Calculated properties

r²SCAN gives MgCdAg2Sc2Te6 [P1] a shear modulus (Hill average) of 8.85 GPa, a Young's modulus (Hill average) of 24.73 GPa, a highest zone-centre vibration of the computed cell of 253.7 cm⁻¹, an energy of mixing from MgAgScTe3 and CdAgScTe3 in the Cm structure of 0.195 meV/atom, a Poisson's ratio (Hill average) of 0.397 and a longitudinal speed of sound in a polycrystal of 3.258 km/s.